Calculated properties

HISS run on tetragonal Pd3AgCu2 (#123) finished: density of states within about 0.4 eV of the Fermi level = 0.234 states/eV per atom
DFT-LDA run on 1T'-TaTe2 (C2/m), Hf substituting for Ta (site 1 of 2), 1 in 9 finished: density of states within about 0.4 eV of the Fermi level = 0.439 states/eV per atom
DFT (PBEsol) run on orthorhombic NbWTi2O8 (#47) finished: density of states within about 0.4 eV of the Fermi level = 0.539 states/eV per atom
SOGGA run on orthorhombic Zr2AuHg (#69) finished: density of states within about 0.4 eV of the Fermi level = 0.945 states/eV per atom
r2SCAN meta-GGA run on B2 CoFe (Pm-3m), Cu substituting for Fe, 1 in 16 finished: density of states within about 0.4 eV of the Fermi level = 0.329 states/eV per atom, spin polarisation near the Fermi level = -15.42 %, net spin moment of the cell = 72.29 μB, largest spin moment on one atom = 3.067 μB
r2SCAN meta-GGA run on monoclinic ordered FePd2Se0.5S1.5 (#8) finished: density of states within about 0.4 eV of the Fermi level = 0.517 states/eV per atom
DFT (PBEsol) run on hexagonal TiNbGe (#189), v_{Ge}[0] (9-fold site), 27-atom cell finished: density of states within about 0.4 eV of the Fermi level = 0.633 states/eV per atom
r2SCAN meta-GGA run on tetragonal V4MoAl (#123) (remark: doubtful: the average over energy may be far from the value at the Fermi level itself, and can even change the other way) finished: density of states within about 0.4 eV of the Fermi level = 0.923 states/eV per atom
r²SCAN+D3(BJ) run on trigonal ZrNbMoN3 (#164), Ti_{Mo}, 1 in 8 finished: density of states within about 0.4 eV of the Fermi level = 0.373 states/eV per atom
HSE06 hybrid DFT run on tetragonal La2Au3AgSi4 (#115), Ag_{Au}[0] (5-fold site), 30-atom cell finished: density of states within about 0.4 eV of the Fermi level = 0.264 states/eV per atom
SCAN run on polydymite (trinickel tetrasulfide), Fe_{Ni} (4-fold site), 8.33% Fe finished: density of states within about 0.4 eV of the Fermi level = 0.523 states/eV per atom
OFR2 run on monoclinic BaIrPtS4O2 (#5) finished: density of states within about 0.4 eV of the Fermi level = 0.687 states/eV per atom
HSE12 run on tetragonal Sc2AuAg3 (#99), Ga_{Au}, 1 in 4 finished: density of states within about 0.4 eV of the Fermi level = 0.201 states/eV per atom
HSE06 hybrid DFT run on LaScP (I4/mmm) finished: density of states within about 0.4 eV of the Fermi level = 0.847 states/eV per atom
DFT (PBEsol) run on cubic Ti3Si (#223) finished: density of states within about 0.4 eV of the Fermi level = 1.405 states/eV per atom
vdW-DF2 run on β1-Cu3Al (#225) finished: density of states within about 0.4 eV of the Fermi level = 0.267 states/eV per atom